First-principles data

In the lab, MnB (Pnma) shows a band gap of 0 eV (a metal, no gap). FeB-type MnB (parallel magnetic moments) was studied in DFT (LDA), where its calculated energy gap equals 0.0 eV.